Calculated properties

Formula  Case  Theory  Remark  Mean ICOHP per H–Cl bond, added H with 1 Cl neighbours [eV]  Mean ICOBI per H–Cl bond, added H with 1 Cl neighbors
hydroxylated α-quartz SiO2(0001) (9.7 geminal silanols/nm²) after adsorption of 0.7 HCl/nm²  surface unit cell of 1.44 nm²  r2SCAN+rVV10  from a provisional projection  -7.37  0.79